Simulation summary

compound, space group, system, method, remark, result, experiment
Ag, -, -, optB88-vdW, -, density of states N(E) averaged over approximately EF ± 0.2 eV 0.272 states/eV per atom; average electron speed at the Fermi level 14.07 10⁵ m/s; G_VRH 27.59 GPa; Hill-averaged Young's modulus 75.66 GPa; single-crystal elastic constant C11 117.6 GPa; single-crystal elastic constant C12 87.98 GPa, "shear modulus = 30.3 GPa (fcc), Young's modulus = 81 GPa, C11 = 119.9 GPa (single crystal, 293 K, isothermal), C12 = 90.7 GPa (fcc, single crystal, 298 K, adiabatic)"
SbGa2AlN4, P-42m, -, DFT-LDA, -, density of states N(E) averaged over approximately EF ± 0.2 eV 0.290 states/eV per atom, -
trigonal N₃TiZr₂, #164, (0001)-plane biaxial strain: -1%, DFT (PBEsol), -, density of states N(E) averaged over approximately EF ± 0.2 eV 0.338 states/eV per atom; E(ε) − E(0) 3.154 meV atom⁻¹; average in-plane stress (σxx + σyy)/2 (tensile > 0) -4.627 GPa, -
TaNbS2Se2, -, sheet, DFT (PBE), -, density of states N(E) averaged over approximately EF ± 0.2 eV 0.518 states/eV per atom, -
D023 Al₃Ti, #139, -, DFT (PBEsol), -, density of states N(E) averaged over approximately EF ± 0.2 eV 0.353 states/eV per atom, -
trigonal Ir₂RuSi₆, #164, -, r2SCAN meta-GGA, -, density of states N(E) averaged over approximately EF ± 0.2 eV 0.443 states/eV per atom, -
ZrSnSe2Te2, P2/m, -, rVV10, -, density of states N(E) averaged over approximately EF ± 0.2 eV 0.389 states/eV per atom, -
hexagonal close-packed Al, -, under +3% shear between [1-100] and [11-20], DFT-LDA, doubtful: the differences between the cells may be largely numerical noise or rounding, density of states N(E) averaged over approximately EF ± 0.2 eV 0.415 states/eV per atom; average electron speed at the Fermi level 14.97 10⁵ m/s, -
orthorhombic Ge₅Pb₃, #25, in the unit cell of Sn₃Ge₅, LAK, -, density of states N(E) averaged over approximately EF ± 0.2 eV 0.096 states/eV per atom, -
orthorhombic AuPb₂Sn₂, #37, (001)-plane biaxial strain: +2%, DFT (PBEsol), -, density of states N(E) averaged over approximately EF ± 0.2 eV 0.539 states/eV per atom; E(ε) − E(0) 2.895 meV atom⁻¹; average in-plane stress (σxx + σyy)/2 (tensile > 0) 0.912 GPa, -
hexagonal MoS₂Se₂Ta, #187, -, optB88-vdW, -, density of states N(E) averaged over approximately EF ± 0.2 eV 0.451 states/eV per atom, -
NbW3, P2/m, -, SCAN, -, density of states N(E) averaged over approximately EF ± 0.2 eV 0.368 states/eV per atom; average electron speed at the Fermi level 8.204 10⁵ m/s, -